When a Ga atom (bonded to 4 O; 3.02 Å from the defect) at an O vacancy holding one H (charge -1; as H on metal; the missing O was bonded to 3 In and 1 Zn; nearest metals In at 2.1 Å, Zn at 2.3 Å, In at 2.5 Å, In at 2.8 Å and Ga at 3.0 Å) in glassy InGaZnO$_{4}$ is calculated with LAK on r2SCAN geometries (remark: such values missed their lab check; a learned potential made the glass; it may ionize in a larger cell; metals trap two of the electrons, and in HSE06 such forms are almost never as stable as charge +1; includes a lasting rearrangement of the glass), the quadrupole coupling C_Q of ⁷¹Ga is -17.5 MHz.